We ran r2SCAN meta-GGA on RbCuHfSe3 [Cmcm] and found that its density is 6.19 g/cm³, its energy relative to the most stable decomposition products is -60 meV/atom and its cohesive energy of the solid is 4.40 eV atom⁻¹. We ran r2SCAN+rVV10 on Mg2CdSeS2 [Cmc2_1] and found that its density is 3.46 g/cm³, its energy relative to the most stable decomposition products is 57 meV/atom and its cohesive energy of the solid is 3.61 eV atom⁻¹. When Zr8ON2 [C2/m] is calculated with r2SCAN meta-GGA, the density is 6.62 g/cm³, the energy relative to the most stable decomposition products is 8 meV/atom, the cohesive energy of the solid is 6.57 eV atom⁻¹ and the total density of states (TDOS) at E_F is 0.52 per eV per atom. We ran r2SCAN+rVV10 on CrAsS3 [C2/m] and found that its density is 3.54 g/cm³, its energy relative to the most stable decomposition products is 90 meV/atom and its cohesive energy of the solid is 3.73 eV atom⁻¹.